With r2SCAN+rVV10, we obtain for the band of the Si-O stretch of OH bonded to Si (mixed with the motion of the slab's own bonds; 5 modes per cell) at the reacting site after the step O-SiMe3* + Al2Me6 → O-Al2Me5* + SiMe4 (earlier: SiMe3(NMe2) binds at O-H and loses NMe2 as HNMe2) on Q³ α-cristobalite SiO2(101) surface (4.9 SiOH nm⁻²) (1.6 nm² cell) (remark: the product may have lower forms) an average length of the bonds undergoing the stretching vibration of 1.621 Å, a k_∥ (Cartesian, interatomic, along the bond) of 28.0 eV/Å² and a contrib. of named motion to band of 71 %.
Calculations on the band of the antisymmetric Mo-N stretch of NH2 bonded to two Mo (one mode per cell) at the reacting site before the step NH2* → NH* + H* (earlier: NH2 is adsorbed alone) on uncovered (110) face of molybdenum (1.1 nm² cell) with rev-vdW-DF2 yield an average length of the bonds undergoing the stretching vibration of 2.175 Å.
With GGA-PBEsol, we obtain for the band of the antisymmetric Ru-O stretch of O bonded to three Cu and Ru (mixed with the symmetric Cu-O stretch of O bonded to three Cu; antisymmetric Cu-O stretch of O bonded to three Cu and Ru; one mode per cell) at the reacting site after the step RuO4 → RuO3* + O* on uncovered (111) face of copper (0.9 nm² cell) (remark: the product may have lower forms) an average length of the bonds undergoing the stretching vibration of 1.879 Å.
Calculations on the band of the S-C stretch of CH2 bonded to C and S (one mode per cell) at the reacting site after the step EtSH → SEt* + H* (EtSH dissociates at a bond to H) on uncovered (110) face of tungsten (1.1 nm² cell) with rev-vdW-DF2 (remark: the product may have lower forms) yield an average length of the bonds undergoing the stretching vibration of 1.865 Å.
Calculations on the band of the Si-N stretch of NH2 bonded to Si (mixed with the motion of the slab's own bonds; one mode per cell) at the reacting site before the step N-H* + B2H6 → N-B2H5* + H2 on NH2/NH-terminated β-Si3N4(0001) (6.0 NH2 nm⁻², 6.0 NH nm⁻²) (1.5 nm² cell) with rev-vdW-DF2 yield an average length of the bonds undergoing the stretching vibration of 1.741 Å.
With r2SCAN+rVV10, we obtain for the band of the Hf-F stretch of F bonded to two Hf (mixed with the skeletal bend at Hf bonded to four F and three O; skeletal bend at Hf bonded to three F and four O; the lower in wavenumber of 2 such; 3 modes per cell) on fluorinated monoclinic HfO2(-111), with 18.3 F per nm² (1.3 nm² cell) an average length of the bonds undergoing the stretching vibration of 2.298 Å and a k_∥ (Cartesian, interatomic, along the bond) of 0.6 eV/Å².
With rev-vdW-DF2, we obtain for the band of the Si-Ge stretch of GeH3 bonded to Si (mixed with the motion of the slab's own bonds; one mode per cell) at the reacting site after the step Ge2H6(g) → GeH3* + GeH3* (at the two atoms of one dimer (bare Si and bare Sn)) on (001) face of silicon (2×1 structure, rest of the surface covered with H) (2.4 nm² cell) (remark: the product may have lower forms) an average length of the bonds undergoing the stretching vibration of 2.397 Å.
With r2SCAN+rVV10, we obtain for the band of the symmetric C-H stretch of CH3 bonded to N (2 modes per cell) at the reacting site after the step SiMe2(NMe2)2 → SiMe2(NMe2)* + NMe2* on bare α-Al2O3(0001) (1.4 nm² cell) (remark: other bonds also changed, which the equation doesn't show; the product may have lower forms) an average length of the bonds undergoing the stretching vibration of 1.094 Å and a k_∥ (Cartesian, interatomic, along the bond) of 29.7 eV/Å².